| Compound | Space group | Method | Remark | Mixing enthalpy with respect to R$\bar{3}$m LaCuO$_2$ and R$\bar{3}$m YCuO$_2$ [meV/atom] |
|---|---|---|---|---|
| lanthanum yttrium copper oxide LaYCu$_2$O$_4$ | P2/m | MACE-MPA-0 (machine-learned potential) | doubtful: the cell and its end members may not have kept one structure | 10.93 |